crystal  case  theory  remark  result
a free-standing (001) film of 6 cation layers cut from tetragonal (P42/nmc) Hf0.5Zr0.5O2  indexed on a 3.6 × 3.6 × 5.2 Å cell, Hf and Zr in alternate planes, with 2 × (O added as a peroxide) on each face per 26 Å² cell  r²SCAN on r²SCAN+rVV10 geometries  not checked against measurements; the bare film is only metastable; it may have no barrier to the lower form; only metastable  energy of the peroxide-bearing film minus that of the bare film and the O₂ consumed, per added O 0.405 eV
a free-standing (101) film of 8 cation layers cut from polar orthorhombic (Pca21) ZrO2  polar axis c, at +1.5% biaxial strain, with 1 × (OH⁻ added on the positive face and H⁺ added on the negative face) per 38 Å² cell  HSE06 on r²SCAN+rVV10 geometries  not checked against measurements; the bare film is only metastable  reaction energy ΔE per +/− charge pair deposited on the surfaces of the adsorbate-free slab, with H₂O as reactant (negative if downhill) -2.759 eV